- TaTiHf4Nb2Si8 [Cmmm, no. 65]: PET-OMAD-S (machine-learned potential) (remark: doubtful: the cell and its end members may not have kept one structure) energy of mixing from TiHf2NbSi4 and TaHf2NbSi4 in the Pmmm structure -0.239 meV/atom